The initial uptake of bis(cyclopentadienyl)dihydridomolybdenum with no inhibitor on bare TiN(100) versus amorphous Al2O3 with 7.2 OH per nm² (precursor at 10 Pa) was studied in transition-state theory on optB88-vdW//r2SCAN+rVV10 (no better than guessing on published processes) (remark: r2SCAN+rVV10 missed its lab check on sticking probabilities; first steps on ideal surfaces, not a film's selectivity; one patch of a glass that a learned potential made; the limits are for a further step that takes 1 s or no time; the slab has a lower form; this approach missed its lab check on selectivity; uptake on TiN(100) may be too high), where its lower limit of the base-10 logarithm of the rate of uptake on TiN(100) relative to that on Al₂O₃ at 150 °C equals 0.0 and its upper limit of the common logarithm of the ratio of the uptake rate on the (100) surface of TiN to that on Al₂O₃ at 150 °C equals 8.4.